First-principles data

Task: estimate the PET-OMat-S (machine-learned potential) result for chalcopyrite As₂GeZn (+1.2% biaxial strain in the (110) plane).
Answer: total energy per atom referenced to zero strain 2.846 meV/atom and mean in-plane normal stress in the tension-positive convention 1.551 GPa

Q: What does mBEEF give for BeCdSe2 [Cm] (-0.75% biaxial strain in the (010) plane)?
A: The total energy per atom referenced to zero strain is 1.025 meV/atom and the mean in-plane normal stress in the tension-positive convention is -0.936 GPa.

Task: estimate the r²SCAN result for beta-cristobalite O₂Si [I4̄2d] (+1.5% biaxial strain in the (100) plane).
Answer: total energy per atom referenced to zero strain 1.772 meV/atom and mean in-plane normal stress in the tension-positive convention 1.553 GPa

Q: What does GFN1-xTB (tight binding) give for SiSn [P6₃mc] (-1% biaxial strain in the (0001) plane)?
A: The total energy per atom referenced to zero strain is 1.668 meV/atom and the mean in-plane normal stress in the tension-positive convention is -0.997 GPa.